At the RPBE level, O migration by the interstitial mechanism in Co (P63/mmc) (ferromagnetic, at the highest saddle for diffusion in three dimensions, O next to 4 Co) shows a minimum O-Co distance of 1.80 Å, a d(O–nearest ideal Co site) of 1.42 Å and a jump length λ of the oxygen atom of 1.53 Å.